Simulation summary

## the reaction Ru(dmbd)(CO)3* → Ru(CO)3* + dmbd* on Ru(0001) precovered with 7.5 NH per nm², 1.59 nm² cell, dmbd: 2,3-dimethylbutadiene
harmonic transition-state theory on r2SCAN+rVV10//rev-vdW-DF2 results
remark: the same calculation in rev-vdW-DF2 missed its lab check on clean surfaces' barriers; a ligand is bound by another atom than usual; the layer has a lower arrangement that the search missed; a lower path may have been missed; only an estimate, as no saddle converged; may be too fast, as any rise to the separated fragments isn't counted
log10(k_f/s⁻¹) at 200 °C: -0.3
log10(k_f/s⁻¹) at 300 °C: 2.4
log10(k_f/s⁻¹) at 400 °C: 4.3

## Al(N(CH3)2)(EtCp)(ads) → Al(EtCp)(ads) + N(CH3)2(ads) on IrAl(110) (mixed Al/Ir termination)
harmonic transition-state theory on optB88-vdW//rev-vdW-DF2 results
remark: the same calculation in rev-vdW-DF2 missed its lab check on barriers; an adsorbate's ring lies on the surface, and has nearly left its metal; the barrier may be far too high, as the path may not begin at the reactant's lowest pose
log10(k_f/s⁻¹) at 200 °C: 4.2
log10(k_f/s⁻¹) at 300 °C: 5.8
log10(k_f/s⁻¹) at 400 °C: 6.9

## Al(C2H5)(CH3O)* → Al(CH3O)* + C2H5* on aluminum-terminated D0₂₃-phase ZrAl3(110)
harmonic transition-state theory on optB88-vdW//rev-vdW-DF2 results
remark: the same calculation in rev-vdW-DF2 missed its lab check on barriers
log10(k_f/s⁻¹) at 200 °C: 2.8
log10(k_f/s⁻¹) at 300 °C: 4.4
log10(k_f/s⁻¹) at 400 °C: 5.6
log10 k_b (s⁻¹ per site, unit coverages) at 300 °C: 10.8

## elementary step AlH(CH3)2* → Al(CH3)2* + H* over Al/Co-terminated CoAl(110) with 14.3 Al adatoms per nm², simulation cell of 0.91 nm² in the surface plane
harmonic transition-state theory on RPBE//rev-vdW-DF2 results
remark: it may split as it lands
log10(k_f/s⁻¹) at 200 °C: 11.9
log10(k_f/s⁻¹) at 300 °C: 12.2
log10(k_f/s⁻¹) at 400 °C: 12.4

## the reaction C6H6* → cyclo[CCHCHCHCHCH]* + H* on Si/Ti-terminated C54-TiSi2(131) (axes a < b < c)
harmonic transition-state theory on r2SCAN+rVV10//rev-vdW-DF2 results
remark: the same calculation in rev-vdW-DF2 missed its lab check on barriers
log10(k_f/s⁻¹) at 200 °C: -0.9
log10(k_f/s⁻¹) at 300 °C: 1.5
log10(k_f/s⁻¹) at 400 °C: 3.2
log10 k_b (s⁻¹ per site, unit coverages) at 300 °C: 1.9
log10 of the probability of reaction per surface impingement from the gas at 300 °C: -3.0

## reaction Rh(hfac)(CO)2* + H* → Rh(CO)2* + Hhfac* on Rh(100), Hhfac: hexafluoroacetylacetone (enol), hfac: hexafluoroacetylacetonate
harmonic transition-state theory on r2SCAN+rVV10//rev-vdW-DF2 results
remark: the same calculation in rev-vdW-DF2 missed its lab check on barriers
lg(k_f/s⁻¹) at 200 °C, site-normalised, unit coverages: -3.3
lg(k_f/s⁻¹) at 300 °C, site-normalised, unit coverages: -0.3
lg(k_f/s⁻¹) at 400 °C, site-normalised, unit coverages: 1.8
log10 k_b (s⁻¹ per site, unit coverages) at 300 °C: 2.6

## dissociation of adsorbed Al(N(CH3)2)(Cp) into adsorbed Al(Cp) and N(CH3)2 fragments on the Al/Ru-terminated RuAl(110) surface
harmonic transition-state theory on r2SCAN+rVV10//rev-vdW-DF2 results
remark: the same calculation in rev-vdW-DF2 missed its lab check on barriers; an adsorbate's ring lies on the surface, and has nearly left its metal; the saddle has no imaginary mode on a rigid slab; a much lower path may exist; the slab's lower magnetic state isn't used
log10(k_f/s⁻¹) at 200 °C: 2.8
log10(k_f/s⁻¹) at 300 °C: 4.6
log10(k_f/s⁻¹) at 400 °C: 5.9
log10 k_b (s⁻¹ per site, unit coverages) at 300 °C: 9.7

## the reaction IrO(acac)* → IrO* + acac* on Ir(100), acac: acetylacetonate
harmonic transition-state theory on rev-vdW-DF2 results
remark: this method missed its lab check on barriers; the barrier may be too low, as DFT didn't follow the whole path
log10(k_f/s⁻¹) at 200 °C: 2.1
log10(k_f/s⁻¹) at 300 °C: 4.1
log10(k_f/s⁻¹) at 400 °C: 5.5
log10 k_b (s⁻¹ per site, unit coverages) at 300 °C: -5.6